AlAs (F-43m) with C on 3.12% of the As sites (6.8×10²⁰ cm⁻³), periodic array of neutral dopants, at the undoped r2SCAN lattice, no spin-orbit coupling / HSE06 on r2SCAN geometries (remark: not checked against measurements) / band velocity at EF normalised to the undoped value after correction for band folding by the dopant array 0.99 / Bloch character of the unfolded band at the Fermi energy 93 % / C character of the band at the Fermi surface 1.0 % / site-projected band weight at the Fermi surface (replaced atom, before doping) 2.6 %
homogeneous gas-phase protolytic reaction between Pt(CH₃O)₂F₄ and CH₃OH producing Pt(CH₃O)₃F₃ and HF / PBE0-D3(BJ)//ωB97X-D3(BJ) (remark: the same calculation in ωB97M-V missed its lab check on activation energies; strong spin-orbit coupling is left out) / ΔH‡(298 K) relative to separated reactants on the triplet surface 61.3 kJ/mol
SiH₃N(CH₃)₂* dissociation to SiH₂N(CH₃)₂* + H* on the (100) face of Ni-terminated δ-Ni₂Si, axes chosen so that b < a < c, carrying 13.4 Si per nm², A = 1.05 nm² / harmonic transition-state theory on r2SCAN+rVV10//rev-vdW-DF2 (remark: the same calculation in rev-vdW-DF2 missed its lab check on clean surfaces' barriers; the surface itself rearranges; may be too fast, as any rise to the separated fragments isn't counted) / log10 k_fwd (s⁻¹) at 200 °C 7.6 / log10 k_fwd (s⁻¹) at 300 °C 8.4 / log10 k_fwd (s⁻¹) at 400 °C 9.0 / common logarithm of the reaction probability per molecule striking the surface from the gas at 300 °C -0.1
SrTiO₃(001) (tetragonal, SrO-terminated), starting from the bare surface, with 2.5 O per square nanometre exchanged for 2 F apiece, cell area 1.21 nm² / HSE06//r2SCAN+rVV10 / highest occupied state of the slab's upper half relative to the vacuum level -6.61 eV / vacuum-referenced CBM projected on the upper half of the slab -2.90 eV
aqueous reaction of the OH⁻ ion with Ti(OH)₃–OSi(OH)₃ (a molecular model of titanium silicate) to cleave the Ti–O linkage, hydrolysis in 1 M etchant with 3 extra explicit solvent waters / ωB97M-V/SMD//B3LYP-D4 (remark: this method missed its lab check; the vibrations don't confirm a saddle; includes the metal's uptake of water; the metal may hold too few waters; forms with a further bridge, which can be much lower, were left out) / ZPE-uncorrected electronic energy of the Ti–O scission saddle point relative to the separated-reactant limit -98.1 kJ/mol
Al(CH3CH(CH2)CH3)3 adsorbed on Al-terminated RuAl(100) precovered with 1.9 acac per nm², 1.61 nm² cell, acac: acetylacetonate / optB88-vdW//rev-vdW-DF2 (remark: the same calculation in rev-vdW-DF2 missed its lab check on clean surfaces; it binds differently on the clean surface) / ΔE_ads relative to the clean surface (positive = weaker adsorption) -0.45 eV
amorphous oxide with a metal composition of In:Ga:Zn = 1:3:6, Zn atom (bonded to 4 O; 3.54 Å from the defect) at an O vacancy (charge +2; the missing O was bonded to 1 In and 3 Zn; nearest metals Zn at 2.2 Å, Zn at 2.2 Å, Zn at 2.3 Å, In at 2.4 Å and Zn at 3.0 Å) / r²SCAN (remark: not checked against measurements; a learned potential made the glass; includes a lasting rearrangement of the glass; without the cell's charged background, about 0.2 eV higher per unit of positive charge; with the core hole its sign may differ) / Zn 1s XPS binding energy shift (initial-state approximation) referenced to the mean of all Zn sites in the defect-free film -0.42 eV / initial-state contribution to the Zn 1s binding energy shift, referenced to the same atom with no defect present 0.04 eV
OH-terminated α-cristobalite SiO₂(101), 4.9 single SiOH/nm², reaction O-Mg(EtCp)* + O3 → O-Mg(EtCpO3)* (oxidant's insertion; following O-H* + Mg(EtCp)2 → O-Mg(EtCp)* + EtCpH; the grafted Mg is bonded to one O and one OH of the surface), surface supercell of 1.63 nm² / rev-vdW-DF2//r2SCAN+rVV10 (remark: not checked against measurements; one determinant describes ozone poorly) / Ea from the adsorbed state 0.41 eV / transition-state energy relative to the separated reactants -0.16 eV / backward reaction barrier 0.92 eV
cleavage of the Ga–O bond in the Ga(OH)₂(H₂O)–OSn(OH)₃ cluster (a model of In, Ga, Zn or Sn oxide, e.g. IGZO or ITO) by aqueous HF, with 3 extra explicit water molecules and 1 M etchant, route where the new group first attaches to the metal / ωB97M-V/C-PCM//B3LYP-D4 (remark: this method missed its lab check; the change with temperature is unreliable; the metal has fewer neighbors than in many solids, so may react far more easily than its film; the metal may hold too few waters; ωB97M-V's barriers on metals are below measured ones; forms with a further bridge, which can be much lower, were left out) / base-10 logarithm of the per-bond Eyring rate in s⁻¹ at 80 °C and an etchant concentration of 1 mol L⁻¹ 7.7
bare WC(0001), ending in W, ordered monolayer of the phosphonic acid C18H39O3P (R-PO(OH)2 → RPO3H* + ½ H2, R = octadecyl) / r2SCAN+rVV10 on rev-vdW-DF2 geometries (remark: not checked against measurements; a small difference, which magnifies errors) / reaction energy per additional molecule as coverage goes from 3.42 to 3.90 nm⁻² (negative if favourable) -5.2 eV / reaction energy per additional molecule as coverage goes from 3.90 to 4.55 nm⁻² (negative if favourable) -6.1 eV
missing O atom near the interface of noncrystalline SiO₂ with the β-Ga₂O₃(-201) surface, 5.1 Å into the amorphous SiO2 from interface 1, total charge 0, reaction: Si-Si + HF → Si-F + H-Si / HSE06 (remark: one path at one site in one model; an end point may not be fully relaxed; not checked against measurements) / ΔEIS vs. neutral site + HF(g) 0.26 eV / transition-state energy relative to the isolated neutral site and gas-phase HF 1.66 eV / energy change from the isolated neutral site and gaseous HF to the final state -1.34 eV
NiSi₂ (Fm-3m, cubic), Ca diffusion by exchange with a vacancy, substitutional on the Si site, paired with V_Si / optB86b-vdW on r2SCAN geometries (remark: not checked against measurements) / impurity–vacancy binding energy (positive if attractive) 1.12 eV